Calculated properties

compound; case; theory; remark; size of the electrostatic potential jump across it [V]; height difference h between the uppermost and lowermost atomic planes [Å]
α-In₂Se₃-type GaInTe₃ QL, atomic order Te-Ga-Te-In-Te (bottom first); the polar form is the one with its fourfold metal below, lowest form kept from a search in a 1×1 cell, on the polar form's lattice, space group P3m1; r2SCAN+rVV10; "not checked against measurements; only roughly relaxed, and may have returned to the polar or another known form"; 0.98; 7.06